Compound	Case	Method	Mean density of states in a window of roughly ±0.2 eV centred on EF [states/eV per atom]	Near-EF spin polarization [%]	Largest on-site spin moment [Bohr magnetons]
PdNi4	(110) film, about 8 Å thick ({210} on the underlying cubic axes), with Pt for the outermost Ni	MS-B86bl	1.032	-63.36	1.003